{"formula": "Si28B24N54C8H10 model of amorphous SiBCN with 8 at.% hydrogen", "case": "reaction B-C + HBr → B-Br + H-C of one molecule with one B-C bond, lowest found in a search over such bonds", "xc": "r²SCAN on r²SCAN+rVV10 geometries", "remark": "barely checked against measurements; the glass is a bond-switching model; this glass's gap and easiest reactions may be those of defects; probably about 0.2 eV too low, to judge by coupled cluster on molecules; the molecule may have easier ways to react", "TS energy (relative to the isolated molecule and bare glass) [eV]": 1.76}
{"formula": "glassy MgSiO3", "case": "reaction Si-O + HBr → Si-Br + H-O of one molecule with one Si-O bond, at one 1.64 Å bond picked for a low transition state, with the attacked Si bonded to 4 O, and the leaving O to 1 Si and 2 Mg at angles of 116° and 134° to the bond", "xc": "PBE0-D3(BJ) on r²SCAN+rVV10 geometries", "remark": "barely checked against measurements; a learned potential made the glass; other bonds change too; probably about 0.2 eV too low, to judge by coupled cluster on molecules; the search is unsure in glasses with a metal; the highest of 2 saddles; a higher saddle may lie on the way", "TS energy (relative to the isolated molecule and bare glass) [eV]": 0.95}
{"formula": "α-cristobalite SiO2(101) surface with a single-silanol density of 4.9 nm⁻²", "case": "reaction O-Co(C5H5)* + N2H4 → O-Co(NHNH2)* + CpH (co-reactant's ligand exchange; following O-H* + CoCp2 → O-Co(C5H5)* + CpH; the grafted Co is bonded to one O and one OH of the surface), 1.63 nm² cell", "xc": "ωB97M-V//r²SCAN+rVV10", "remark": "r2SCAN+rVV10 missed its lab check on barriers; a lower path may exist; a spin crossing wasn't calculated; its electronic state is in doubt; the reference surface isn't in its lowest form", "energy of the transition state above the separated reactants [eV]": 0.86}
{"formula": "Si32P4O74 supercell representing PSG with Si/P = 8", "case": "reaction P=O + H2 → P(H)-OH of one molecule with one P=O bond, at one 1.45 Å bond picked as typical, with the attacked P bonded to O at 1.45, O at 1.55, O at 1.58 and O at 1.58 Å, and the double bond's O to 1 P", "xc": "rev-vdW-DF2 on r²SCAN+rVV10 geometries", "remark": "barely checked against measurements; the glass is a bond-switching model; probably about 0.2 eV too low, to judge by coupled cluster on molecules", "TS energy (relative to the isolated molecule and bare glass) [eV]": 2.15, "ΔE‡ relative to the molecule's lowest minimum beside the bond [eV]": 2.26}
{"formula": "amorphous GeSe", "case": "reaction Ge-Ge + H2 → Ge-H + H-Ge of one molecule with one Ge-Ge bond, mean over 3 typical bonds", "xc": "r²SCAN+rVV10", "remark": "barely checked against measurements; a learned potential made the glass; probably about 0.2 eV too low, to judge by coupled cluster on molecules; many such bonds gave no path; a higher saddle may lie on the way; at some sites it includes a lasting rearrangement of the glass", "TS energy (relative to the isolated molecule and bare glass) [eV]": 1.37}
{"formula": "a-SiC:H (42 at.% H, Si40C44H60)", "case": "reaction Si-C + CH3OH → Si-OCH3 + H-C of one molecule with one Si-C bond, at one 1.91 Å bond picked for a low transition state, with the attacked Si bonded to 1 H and 3 C, and the leaving C to 1 H and 3 Si at angles of 101°, 103° and 131° to the bond", "xc": "r²SCAN on r²SCAN+rVV10 geometries", "remark": "barely checked against measurements; the glass is a bond-switching model; probably about 0.2 eV too low, to judge by coupled cluster on molecules", "TS energy (relative to the isolated molecule and bare glass) [eV]": 1.75, "ΔE‡ relative to the molecule's lowest minimum beside the bond [eV]": 1.09}
{"formula": "amorphous SiO_x network with stoichiometry x = 1.5 (represented by Si44O66)", "case": "reaction Si-O + H2 → Si-H + H-O of one molecule with one Si-O bond, at one 1.63 Å bond picked as typical, with the attacked Si bonded to 3 O and 1 Si, and the leaving O to 2 Si at an angle of 146° to the bond", "xc": "r²SCAN+rVV10", "remark": "barely checked against measurements; the glass is a bond-switching model; probably about 0.2 eV too low, to judge by coupled cluster on molecules", "TS energy (relative to the isolated molecule and bare glass) [eV]": 2.77, "ΔE‡ relative to the molecule's lowest minimum beside the bond [eV]": 2.86}
{"formula": "glassy Nb2O5", "case": "reaction Nb-O + NH3 → Nb-NH2 + H-O of one molecule with one Nb-O bond, lowest found in a search over such bonds", "xc": "r²SCAN on r²SCAN+rVV10 geometries", "remark": "barely checked against measurements; a learned potential made the glass; probably about 0.2 eV too low, to judge by coupled cluster on molecules; the search is unsure in glasses with a metal", "TS energy (relative to the isolated molecule and bare glass) [eV]": 0.07}